formula  symmetry  system  method  remark  result
HfMoN₂ (hafnium molybdenum nitride)  P6̄m2  neutral vacant Mo site, 32-site supercell  PBEsol  -  D(E) averaged from about 0.4 eV below to about 0.4 eV above EF 0.450 states/eV per atom
SnGe₇ (tin germanide)  R3m  Bi atom occupying a Sn lattice site, 1 in every 4 substituted  GFN1-xTB (tight binding)  -  D(E) averaged from about 0.4 eV below to about 0.4 eV above EF 0.136 states/eV per atom
Pt3Pd3GeSi2  P31m  neutral Si-on-Pd antisite, 27-atom cell  PBE  -  D(E) averaged from about 0.4 eV below to about 0.4 eV above EF 0.300 states/eV per atom
TiNbC₂ (titanium niobium carbide)  R3̄m  neutral vacant Nb site, 28-site supercell  PBE  -  D(E) averaged from about 0.4 eV below to about 0.4 eV above EF 0.281 states/eV per atom
Ca₂Al₃As₃ (calcium aluminum arsenide)  P4mm  -  PBEsol  -  D(E) averaged from about 0.4 eV below to about 0.4 eV above EF 0.269 states/eV per atom
BiSb3Te6  Cm  neutral Te vacancy (next to 1 Bi and 2 Sb), 30-atom cell  r2SCAN+D3(BJ)  doubtful: the average over energy may be far from the value at the Fermi level itself, and can even change the other way  D(E) averaged from about 0.4 eV below to about 0.4 eV above EF 0.136 states/eV per atom
intermetallic Ta₂NbCo₉  P3̄m1  -  PBE  -  D(E) averaged from about 0.4 eV below to about 0.4 eV above EF 1.084 states/eV per atom
MgCu4Sn  F-43m  neutral Sn-on-Cu antisite, 24-atom cell  PBE+D3(BJ)  -  D(E) averaged from about 0.4 eV below to about 0.4 eV above EF 0.228 states/eV per atom
NbSSe  P6̄m2  neutral vacant Nb site (next to 6 S), 24-site supercell  LDA  -  D(E) averaged from about 0.4 eV below to about 0.4 eV above EF 0.628 states/eV per atom
Sr₂TiNbO₆ (strontium titanium niobium oxide)  P4/mmm  Co atom occupying a Ti lattice site, 1 in every 4 substituted  r2SCAN  -  D(E) averaged from about 0.4 eV below to about 0.4 eV above EF 0.148 states/eV per atom; spin polarization near EF -29.19 %; total spin magnetic moment of the cell 2.155 μ_B; maximum local spin moment 2.380 μ_B
RuO₂ (ruthenium oxide)  P4₂/mnm  -  revTPSS  -  D(E) averaged from about 0.4 eV below to about 0.4 eV above EF 0.587 states/eV per atom
ThCr₂B₆ (thorium chromium boride)  Immm  -  r2SCAN+rVV10  -  D(E) averaged from about 0.4 eV below to about 0.4 eV above EF 0.367 states/eV per atom